DFT results

Crystal  Symmetry  System  Theory  Remark  Result
GePb8C3  P3m1  +1% biaxial strain in the (0001) plane  r2SCAN+rVV10  -  ε_zz (z normal to the (0001) plane) -0.291 %
BaBiSbZn  I4/mmm  -  DFT (PBEsol)  -  C33 47.51 GPa; C44 23.05 GPa; Poisson's ratio (Hill) 0.259; longitudinal sound speed in the polycrystalline material 3.087 km/s; isotropic aggregate V_S 1.762 km/s; Debye characteristic temperature from elastic data 187.9 K
AlFe2Hf  Fm-3m  -1% uniaxial strain parallel to [110]  HSE06 hybrid DFT  -  magnetic moment per atom 0.25 μ_B/atom
wurtzite CdSe  -  applied [0001]–[11-20] shear of +6.75%  MACE-MPA-0 (machine-learned potential)  -  E_strained − E_unstrained 4.855 meV atom⁻¹; τ 0.764 GPa
C46H54Si2  P-1  -  r2SCAN+D3(BJ)  doubtful: the cell isn't fully relaxed  electron effective mass m* 3.11 m_e
CsLi2Cl3  P-4m2  -  AM05  -  softest optical mode frequency at q = 0 (negative if unstable) 64.67 cm-1
LaPtNiIn2  P4/nmm  -  PET-OMat-S (machine-learned potential)  -  softest optical mode frequency at q = 0 (negative if unstable) -63.17 cm-1
antiperovskite Sr3SnO  Pm-3m  +4.5% shear strain between [110] and [001]  DFT (PBEsol)  -  E_strained − E_unstrained 6.876 meV atom⁻¹; τ 1.859 GPa
BaO9Sr2Ti3  P-3m1  +1.6% uniaxial strain parallel to [11-20]  DFT (PBEsol)  -  E_strained − E_unstrained 2.590 meV atom⁻¹; stress along the uniaxial loading direction (positive for tension) 4.501 GPa
Ge2La2N2PdPt  P-4m2  -  r2SCAN meta-GGA  -  E_f -1.08 eV per atom
AgBaGaMg  R3m  -  HSE06 hybrid DFT  -  DOS within ~0.2 eV of E_F 0.501 states/eV per atom; average electron speed at the Fermi level 4.276 10⁵ m/s
Se10TiW4  P-3m1  -  HSE06 hybrid DFT  -  computed bandgap energy 0.00 eV